{"formula": "tetragonal ScZr₄TiSi₄", "sg": "P4/m, No. 83", "xc": "HISS+SOC", "calculated bandgap energy [eV]": 0.00}
{"formula": "Ta₇Co₆ μ phase", "case": "uniaxially strained by +1% along [0001]", "xc": "r²SCAN", "calculated bandgap energy [eV]": 0.00}
{"formula": "Ni4V2Ge5", "sg": "Ibam", "case": "+2% uniaxial strain along [100]", "xc": "HSE", "calculated bandgap energy [eV]": 0.00}
{"formula": "orthorhombic ordered FeCo₂Si₁.₅Ge₀.₅", "sg": "Pmm2, No. 25", "case": "uniaxially strained by +1% along [001]", "xc": "r²SCAN", "calculated bandgap energy [eV]": 0.00}